DFT results

formula; system; functional; remark; adsorbate-induced VL shift vs. the surface before adsorption [eV]
bare AlN(10-10); intact adsorbed SiMe3(NHSiMe3), coverage 0.59 per nm²; r2SCAN on r2SCAN+rVV10 geometries; at best metastable, as a reacted form is lower; -1.03
bare monoclinic-phase HfO2 (001) substrate; reacted SiCl4 (split into Cl3Si (on Hf and O) and Cl (on Hf)), surface coverage 0.95 nm⁻²; r2SCAN on r2SCAN+rVV10 geometries; "the surface is metastable, as it has a lower form; includes a rearrangement of the slab; other products may be lower"; -0.01
α-cristobalite SiO2(101) with a surface NH2 density of 4.9 nm⁻²; reacted HBr (split into Br (with no bond to the surface) and H (on N)), surface coverage 0.61 nm⁻²; r2SCAN on r2SCAN+rVV10 geometries; "one of several forms of this termination; the surface is metastable, as it has a lower form; other products may be lower"; 1.16
hydroxylated wurtzite ZnO(0001), with 5.6 bridging OH per nm²; adsorbed product of the step OH* + NH3 → NH2* + H2O, coverage 0.92 per nm²; r2SCAN on r2SCAN+rVV10 geometries; "the slab has an unscreened polarization field; the product may have lower forms"; 0.18
hydroxylated α-Al2O3(0001) surface with 15.3 bridging OH groups per nm²; intact adsorbed GaBr3, surface coverage 0.73 nm⁻²; r2SCAN on r2SCAN+rVV10 geometries; -; 1.13
bare, unpassivated (10-10) GaN; adsorbed product of the step N2H4 → NHNH2* + H* (N2H4 dissociates at a bond to H), surface coverage 1.01 nm⁻²; r2SCAN on r2SCAN+rVV10 geometries; the product may have lower forms; -0.71
clean diamond(100) in the symmetric-dimer (2×1) structure; reacted EtSH (split into C2H5S (on C) and H (on C)), surface coverage 0.99 nm⁻²; r2SCAN on r2SCAN+rVV10 geometries; other products may be lower; -0.60
clean β-Si3N4(10-10) surface; intact adsorbed acetic acid, surface coverage 0.76 nm⁻²; r2SCAN on r2SCAN+rVV10 geometries; "at best metastable, as a reacted form is lower; a bond of the surface opens"; 0.00
bare anatase TiO2(101); intact adsorbed ZrCl4, coverage 0.86 per nm²; r2SCAN on r2SCAN+rVV10 geometries; -; 0.88
bare monoclinic ZrO2(-111); intact adsorbed H2S, coverage 0.75 per nm²; r2SCAN on r2SCAN+rVV10 geometries; at best metastable, as a reacted form is lower; -0.11
OH- and H-passivated Si(100)-2×1 (one of each per dimer, OH lining one side of the row and H the other); reacted Co(CO)3(NO) (turned into C3HCoNO4 (with H from the slab, on Si)), surface coverage 0.85 nm⁻²; r2SCAN on r2SCAN+rVV10 geometries; "the surface is metastable, as it has a lower form; other products may be lower"; 0.75
sphalerite-type ZnS(110) with one H2S for each top-layer Zn, one third of them dissociated into SH and H; intact adsorbed MoO2Cl2, surface coverage 0.82 nm⁻²; r2SCAN on r2SCAN+rVV10 geometries; the surface is metastable, as it has a lower form; 0.75